When the GaInZnTe4(101) surface (I-4) is calculated with DFT-r2SCAN, the surface energy is 0.35 J/m².

We ran DFT-r2SCAN on the Ru2SrO6(11-22) surface (P-31m) and found that its surface energy is 0.90 J/m².

We ran r²SCAN+D4 on the (0001) surface of ZrCl (R-3m) and found that its surface energy is 0.09 J/m².

When the GaPt5P(112) surface (P4/mmm) is calculated with DFT-r2SCAN, the surface energy is 1.47 J/m².

When the MnTi2B2(111) surface (P4/mbm) (without spin polarization) is calculated with DFT-r2SCAN, the surface energy is 3.51 J/m².

When the CuBiTe2(013) surface (Pnma) is calculated with r²SCAN+rVV10, the surface energy is 0.40 J/m².

We ran DFT-r2SCAN on the (01-11) surface of LiGdTe2 (P3m1) (remark: may be polar) and found that its surface energy is 0.42 J/m².

We ran DFT-r2SCAN on the Cd4HgTe5(120) surface (I-4) and found that its surface energy is 0.25 J/m².

We ran r²SCAN+rVV10 on the (010) surface of CsPbPS4 (Pnma) and found that its surface energy is 0.28 J/m².

We ran DFT-r2SCAN on the FeB2(101) surface (Pnma) (without spin polarization) and found that its surface energy is 2.90 J/m².

When the AlGa2InO6(010) surface (C2/c) is calculated with DFT-r2SCAN, the surface energy is 1.34 J/m².

When the GaAg2BS4(102) surface (I-4) is calculated with DFT-r2SCAN, the surface energy is 0.42 J/m².

When the hexagonal Laves phase Be2Mo(10-10) surface is calculated with r²SCAN+rVV10, the surface energy is 3.51 J/m².

We ran DFT-r2SCAN on the Ga2GeSe(101) surface (I-42d) (remark: may be polar) and found that its surface energy is 0.77 J/m².

When the (11-20) surface of LuCo3Be2 (P6/mmm) is calculated with DFT-r2SCAN, the surface energy is 2.36 J/m².

When the (101) surface of Ag2CdSiTeSe3 (P1) is calculated with DFT-r2SCAN, the surface energy is 0.29 J/m².